DFT results

[r2SCAN] beta-sodium gallate (remark: signs depend on the cell's orientation): ionic contribution to the clamped EO tensor element r33 = 0.77 pm/V, ionic contribution to the clamped EO tensor element r23 = -0.35 pm/V, ionic contribution to the clamped EO tensor element r42 = -0.34 pm/V, ionic contribution to the clamped EO tensor element r51 = -0.29 pm/V, ionic contribution to the clamped EO tensor element r13 = -0.15 pm/V